Calculated properties

tetragonal FrPbCl₃ in P4/mbm
functional: r2SCAN shifted to the HSE06 gap with spin–orbit coupling
refractive index for 589 nm light polarised normal to the c axis: 2.13
refractive index n in the crystallographic c direction at λ = 589 nm: 2.20

monoclinic C₂H₅CuO₄P in P2₁/c
functional: r2SCAN+rVV10 shifted to the HSE06 gap
long-wavelength refractive index: 1.63
optical dielectric constant: 2.65
n(589 nm): 1.65
Δn(λ → ∞): 0.098
Δn(589 nm): 0.109
V-number: 41

MnIF in P21/c
functional: r2SCAN+U+rVV10 shifted to the HSE06 gap
nb(589 nm): 1.97
589 nm refractive index for polarization 18° off the c-axis: 2.00
refractive index at 589 nm in a direction 38° from the a axis: 2.01

trigonal La₂MgAu₄Sn in P3̄m1
functional: r²SCAN
magnitude of the Mg quadrupole coupling constant: 14.7 MHz
highest-frequency Mg NQR line: 4.40 MHz
Vzz(Sn): -9.22 ×10²¹ V/m²
Sn quadrupolar asymmetry parameter ηQ: 0.00

Rb3IrO4 in I4/mmm
functional: r²SCAN
VB1–VB2 splitting in the spin channel of the VBM: 0.00 eV

orthorhombic Zr₃Ir₂Si₃ in Cmcm
functional: r²SCAN
mean Bader atomic volume of zirconium: 14.4 Å³
mean Bader atomic volume of iridium: 22.1 Å³
mean Bader atomic volume of silicon: 15.2 Å³

tetragonal Sr₂Eu₂Bi₂O in I4/mmm
functional: r2SCAN+rVV10
Eu local moment: 6.67 Bohr magnetons
Bi local moment: -0.06 Bohr magnetons
O local moment: -0.08 Bohr magnetons

triclinic C₉H₁₄Br₅Cu₂N in P1̄
functional: r2SCAN+rVV10
electron band mass: 17.00 m_0